## aqueous-phase Si–H scission by HF2⁻ in the SiH(SiH3)2-H cluster model of Si, 2 additional explicit water molecules, 1 M etchant, associative mechanism
r2SCAN-D4/SMD//B3LYP-D4 results
remark: this method missed its lab check; the change with temperature is unreliable
base-10 logarithm of the per-bond Eyring rate in s⁻¹ at 80 °C and an etchant concentration of 1 mol L⁻¹: 0.8

## F⁻-induced Ge–Si bond scission in the SiGe model cluster Ge(SiH3)(OH)2-SiH3 in water, 3 additional explicit water molecules, 1 M etchant, associative mechanism
r2SCAN-D4/SMD//B3LYP-D4 results
remark: this method missed its lab check; the change with temperature is unreliable; ωB97M-V's barriers for Ge and SiGe are far above those from measured etch rates
base-10 logarithm of the per-bond Eyring rate in s⁻¹ at 80 °C and an etchant concentration of 1 mol L⁻¹: -6.3

## the aqueous cleavage of the Si-N bond of SiF3-N(SiH3)2 (a cluster model of silicon nitride) by OH⁻ with N(CH3)4⁺, 3 further explicit waters, etchant at 1 mol/L, its parts already together, associative path
LC-ωPBE-D3(BJ)/SMD//B3LYP-D4 results
remark: this method missed its lab check; the change with temperature is unreliable; ωB97M-V's Si-N barriers are far below those from measured etch rates
log10 of the Eyring rate constant per bond (s⁻¹) at 80 °C and 1 M preassociated etchant: 0.5

## oxidation of the Si-Si bond in the silicon cluster model Si(SiH3)2(OH)-SiH3 by H2O2 in aqueous solution, stepwise oxidative pathway, 1 M etchant, 2 added explicit waters
r2SCAN-D4/SMD//B3LYP-D4 results
remark: this method missed its lab check; the change with temperature is unreliable
base-10 logarithm of the per-bond Eyring rate in s⁻¹ at 80 °C and an etchant concentration of 1 mol L⁻¹: 0.3

## aqueous cleavage of the Si-O bond of Si(SiH3)3-OH (a cluster model of silicon) by HF2⁻, 3 additional explicit water molecules, 1 M etchant, associative mechanism
PBE0-D3(BJ)/SMD//B3LYP-D4 results
remark: this method missed its lab check; the change with temperature is unreliable
base-10 logarithm of the per-bond Eyring rate in s⁻¹ at 80 °C and an etchant concentration of 1 mol L⁻¹: 2.5

## the aqueous cleavage of the Zn-O bond of Zn(OH)(H2O)2-OGa(OH)2(H2O) (a cluster model of an oxide of In, Ga, Zn or Sn, such as IGZO or ITO) by H2O2 (keeping its O-O bond), 3 further explicit waters, etchant at 1 mol/L, a path on which the metal first binds the new group
r2SCAN-D4/SMD//B3LYP-D4 results
remark: this method missed its lab check; the change with temperature is unreliable; the metal has fewer neighbors than in many solids, so may react far more easily than its film; the metal may hold too few waters; ωB97M-V's barriers on metals are below measured ones; forms with a further bridge, which can be much lower, were left out
base-10 logarithm of the per-bond Eyring rate in s⁻¹ at 80 °C and an etchant concentration of 1 mol L⁻¹: 10.4

## aqueous cleavage of the Si-N bond of SiF2-NH in the ring SiF2NH(SiH2NH)2 (a cluster model of silicon nitride) by water, 3 additional explicit water molecules, pure water, associative mechanism
PBE0-D3(BJ)/SMD//B3LYP-D4 results
remark: this method missed its lab check; the change with temperature is unreliable; ωB97M-V's Si-N barriers are far below those from measured etch rates
base-10 logarithm of the per-bond Eyring rate (s⁻¹) in neat water at 80 °C: 3.0
base-10 logarithm of the per-bond Eyring rate (s⁻¹) in neat water at 160 °C: 3.2

## hydrolysis of the Si–C bond in the SiCN cluster model Si(NH2)3-CH2SiH3 by H2O in aqueous solution, 3 additional explicit water molecules, pure water, associative mechanism
r2SCAN-D4/SMD//B3LYP-D4 results
remark: this method missed its lab check; the change with temperature is unreliable; probably overstates the barrier, as another protonated group would leave first
base-10 logarithm of the per-bond Eyring rate (s⁻¹) in neat water at 80 °C: -6.4
base-10 logarithm of the per-bond Eyring rate (s⁻¹) in neat water at 160 °C: -3.1

## the aqueous oxidation of the Si-Si bond of Si(BH3⁻)(SiH3)(OH)-SiH3 (a cluster model of silicon with boron) by HO2⁻, 3 further explicit waters, etchant at 1 mol/L, multistep oxidation
DLPNO-CCSD(T)/CBS//B3LYP-D4 plus ωB97M-V/SMD solvation results
remark: this method missed its lab check; the change with temperature is unreliable; continuum solvation is poor at so high a charge
base-10 logarithm of the per-bond Eyring rate in s⁻¹ at 80 °C and an etchant concentration of 1 mol L⁻¹: 3.4

## hydrolytic Si–N scission mediated by aqueous HF in a Si(OH)3-NH2 cluster representing silicon nitride, 3 additional explicit water molecules, 1 M etchant, associative mechanism
LC-ωPBE-D3(BJ)/SMD//B3LYP-D4 results
remark: this method missed its lab check; the change with temperature is unreliable; another path, with a much lower barrier, may be taken instead; ωB97M-V's Si-N barriers are far below those from measured etch rates
base-10 logarithm of the per-bond Eyring rate in s⁻¹ at 80 °C and an etchant concentration of 1 mol L⁻¹: 8.7

## breaking of the Ge–H bond in GeF3-H by aqueous HF2⁻, 3 additional explicit water molecules, 1 M etchant, associative mechanism
ωB97M-V/C-PCM//B3LYP-D4 results
remark: this method missed its lab check; the change with temperature is unreliable; ωB97M-V's barriers for Ge and SiGe are far above those from measured etch rates
base-10 logarithm of the per-bond Eyring rate in s⁻¹ at 80 °C and an etchant concentration of 1 mol L⁻¹: 5.2

## the aqueous cleavage of the Ge-Cl bond of Ge(OH)3-Cl by H2O2 (keeping its O-O bond), 3 further explicit waters, etchant at 1 mol/L, associative path
PBE0-D3(BJ)/SMD//B3LYP-D4 results
remark: this method missed its lab check; the change with temperature is unreliable
base-10 logarithm of the per-bond Eyring rate in s⁻¹ at 80 °C and an etchant concentration of 1 mol L⁻¹: 4.4

## Si-H bond oxidation by H2O2 in aqueous solution (Si cluster model Si(SiH3)2(OH)-H), stepwise oxidative pathway, 1 M etchant, 3 added explicit waters
r2SCAN-D4/SMD//B3LYP-D4 results
remark: this method missed its lab check; the change with temperature is unreliable
base-10 logarithm of the per-bond Eyring rate in s⁻¹ at 80 °C and an etchant concentration of 1 mol L⁻¹: 0.5

## cleavage of the Si–H bond in the SiH2(GeH3)–H cluster model of SiGe by HF2⁻ in aqueous solution, 3 additional explicit water molecules, 1 M etchant, associative mechanism
ωB97M-V/C-PCM//B3LYP-D4 results
remark: this method missed its lab check; the change with temperature is unreliable
base-10 logarithm of the per-bond Eyring rate in s⁻¹ at 80 °C and an etchant concentration of 1 mol L⁻¹: 0.3

## cleavage of the Ge-H bond in Ge(GeH3)(OH)2-H (Ge cluster model) by aqueous HF2⁻, 3 additional explicit water molecules, 1 M etchant, associative mechanism
r2SCAN-D4/SMD//B3LYP-D4 results
remark: this method missed its lab check; the change with temperature is unreliable; ωB97M-V's barriers for Ge and SiGe are far above those from measured etch rates
base-10 logarithm of the per-bond Eyring rate in s⁻¹ at 80 °C and an etchant concentration of 1 mol L⁻¹: -2.2

## aqueous cleavage of the B-N bond of B(OH)2-NHB(NH2)2 (a cluster model of boron nitride) by F⁻, 3 additional explicit water molecules, 1 M etchant, associative mechanism
LC-ωPBE-D3(BJ)/SMD//B3LYP-D4 results
remark: this method missed its lab check; the change with temperature is unreliable
base-10 logarithm of the per-bond Eyring rate in s⁻¹ at 80 °C and an etchant concentration of 1 mol L⁻¹: -1.0

## the aqueous oxidation of the Ge-Si bond of Ge(SiH3)2(OH)-SiH3 (a cluster model of SiGe) by HO2⁻, 3 further explicit waters, etchant at 1 mol/L, multistep oxidation
ωB97M-V/C-PCM//B3LYP-D4 results
remark: this method missed its lab check; the change with temperature is unreliable; ωB97M-V's barriers for Ge and SiGe are far above those from measured etch rates
base-10 logarithm of the per-bond Eyring rate in s⁻¹ at 80 °C and an etchant concentration of 1 mol L⁻¹: 6.8

## aqueous oxidation of the Si-H bond of Si(SiH3)3-H (a cluster model of silicon) by H2O2 with H3O⁺, microsolvated by 3 additional waters, 1 M etchant with its components preassociated, oxidation in a single step
r2SCAN-D4/SMD//B3LYP-D4 results
remark: this method missed its lab check; the change with temperature is unreliable
log10 of the Eyring rate constant per bond (s⁻¹) at 80 °C and 1 M preassociated etchant: -0.9

## aqueous reaction Si(NH2)3-NHSiH3 + NH2O⁻ (Si–N scission, SiN_x cluster model), 3 additional explicit water molecules, 1 M etchant, associative mechanism
PBE0-D3(BJ)/SMD//B3LYP-D4 results
remark: this method missed its lab check; the change with temperature is unreliable; ωB97M-V's Si-N barriers are far below those from measured etch rates
base-10 logarithm of the per-bond Eyring rate in s⁻¹ at 80 °C and an etchant concentration of 1 mol L⁻¹: 2.2

## the aqueous cleavage of the Si-O bond of Si(NH2)3-OSiH3 (a cluster model of silicon oxynitride) by water (helped by H3PO4), 3 further explicit waters, etchant at 1 mol/L, associative path
LC-ωPBE-D3(BJ)/SMD//B3LYP-D4 results
remark: this method missed its lab check; the change with temperature is unreliable; probably overstates the barrier, as another protonated group would leave first
base-10 logarithm of the per-bond Eyring rate in s⁻¹ at 80 °C and an etchant concentration of 1 mol L⁻¹: -2.3
base-10 logarithm of the per-bond Eyring rate in s⁻¹ at 160 °C and an etchant concentration of 1 mol L⁻¹: 0.4

## aqueous cleavage of the Si-H bond of Si(SiH3)(PH2)(OH)-H (a cluster model of silicon with phosphorus) by OH⁻, 3 additional explicit water molecules, 1 M etchant, associative mechanism
ωB97M-V/C-PCM//B3LYP-D4 results
remark: this method missed its lab check; the change with temperature is unreliable
base-10 logarithm of the per-bond Eyring rate in s⁻¹ at 80 °C and an etchant concentration of 1 mol L⁻¹: 4.9

## aqueous Ga–P oxidation reaction between Br2 and the GaCl2(H2O)–PH2 molecular cluster model of GaP, stepwise oxidative pathway, 1 M etchant, 3 added explicit waters
r2SCAN-D4/SMD//B3LYP-D4 results
remark: this method missed its lab check; the change with temperature is unreliable; the metal has fewer neighbors than in many solids, so may react far more easily than its film; the metal may hold too few waters; ωB97M-V's barriers on metals are below measured ones
base-10 logarithm of the per-bond Eyring rate in s⁻¹ at 80 °C and an etchant concentration of 1 mol L⁻¹: 10.6

## the aqueous cleavage of the Si-C bond of SiF-CH2 at a corner of the cage Si4(CH2)6, whose other corners bear H (a cluster model of SiC) by HF2⁻, 3 further explicit waters, etchant at 1 mol/L, associative path
ωB97M-V/C-PCM//B3LYP-D4 results
remark: this method missed its lab check; the change with temperature is unreliable
base-10 logarithm of the per-bond Eyring rate in s⁻¹ at 80 °C and an etchant concentration of 1 mol L⁻¹: -13.0

## aqueous oxidation of the Si-Si bond of Si(OSiH3)(SiH3)2-SiH3 (a cluster model of silicon under its native oxide) by H2O2, stepwise oxidative pathway, 1 M etchant, 3 added explicit waters
LC-ωPBE-D3(BJ)/SMD//B3LYP-D4 results
remark: this method missed its lab check; the change with temperature is unreliable
base-10 logarithm of the per-bond Eyring rate in s⁻¹ at 80 °C and an etchant concentration of 1 mol L⁻¹: -7.8